Simulation summary

[r2SCAN] Nb2Ni3Pt3 (space group No. 155): calculated band gap = 0.00 eV
[HSE06] Ag2Au3In (space group No. 65): calculated band gap = 0.00 eV
[HSE06] CdCe2Cs2S6 (space group No. 12): calculated band gap = 2.30 eV
[HSE06] C10H14N2O6 (space group No. 5): calculated band gap = 4.44 eV
[HSE06] C4H8N3O3P (space group P21): calculated band gap = 3.49 eV
[HSE06] Au2F8Zn (space group No. 14): calculated band gap = 3.92 eV
[HSE06] Li3NpTe6Y2 (space group No. 12): calculated band gap = 1.22 eV
[HSE06] Cl8H5N6O2P5 (space group No. 2): calculated band gap = 5.54 eV